Compound	Symmetry	Method	Result
ScNb2O6	P21/c, monoclinic	r2SCAN, with a core hole	mean O 1s binding energy with a core hole 530.53 eV; range of the O 1s binding energies over the sites 0.24 eV
Zr2Ni	I4/mmm, tetragonal	r²SCAN	largest atomic moment 0.33 μB; magnetisation 0.00 T; size of the spin polarisation at Fermi level 0.00 %; lead of parallel spins over the best other order -6 meV per magnetic atom